DFT results

intermetallic YbAu$_4$ in I4/m, #87 by r²SCAN => mean Bader basin volume (Yb) 13.8 Å³, mean Bader basin volume (Au) 20.4 Å³
rubidium silver fluoride Rb$_3$Ag$_2$F$_6$ in I4/mmm, #139 by r²SCAN => states at the Fermi level 0.15 per eV per atom